DFT-LDA gives a neutral In antisite on the Mg site (next to 2 In and 10 Mg) in Mg$_7$In (space group #12) (calculated in a cell of 32 atoms) a density of states within about 0.4 eV of the Fermi level of 0.412 states/eV per atom.
MS-B86bl gives VSe$_5$ (space group #63) (remark: doubtful: the k-mesh, or the interpolation on it, may be too coarse) a density of states within about 0.4 eV of the Fermi level of 0.151 states/eV per atom.
r²SCAN predicts that a Cd-for-Al substitution (3-fold site) in Ga$_2$AlN$_2$As (space group #156) (substituted fraction x = 1/6) has a density of states within about 0.4 eV of the Fermi level of 0.071 states/eV per atom.
HSEsol predicts that Al substituting for Nb in Nb3Te (space group Pm-3n) (1 in 24) has a density of states within about 0.4 eV of the Fermi level of 0.404 states/eV per atom.
r²SCAN+D3(BJ) predicts that TaSnS$_3$Se (space group #156) has a density of states within about 0.4 eV of the Fermi level of 0.283 states/eV per atom.
DFT-LDA predicts that Ru$_2$IrCo$_2$ (space group #160) has a density of states within about 0.4 eV of the Fermi level of 1.387 states/eV per atom, a spin polarisation near the Fermi level of -2.59 % and a largest spin moment on one atom of 0.885 μB.
HSE03 gives a Nb-for-Cr substitution in CrMnAl (space group #107) (substituted fraction x = 1/9) a density of states within about 0.4 eV of the Fermi level of 0.463 states/eV per atom.
HSE gives a P-for-C substitution (site 4 of 4) in Ta$_5$V$_2$C$_7$ (space group #166) (14.3% P substitution) a density of states within about 0.4 eV of the Fermi level of 0.334 states/eV per atom.